{"formula": "Ti4Al2ON", "sg": "P-3m1", "xc": "r²SCAN", "formation energy [eV/atom]": -1.44}
{"formula": "HfZrN", "sg": "Pmn21", "xc": "r²SCAN", "formation energy [eV/atom]": -1.37}
{"formula": "Y4Al2O", "sg": "I4/mmm", "xc": "r²SCAN", "formation energy [eV/atom]": -1.13}
{"formula": "Ba6Ti7Ta9O42", "sg": "Cm", "xc": "r²SCAN", "formation energy [eV/atom]": -3.32}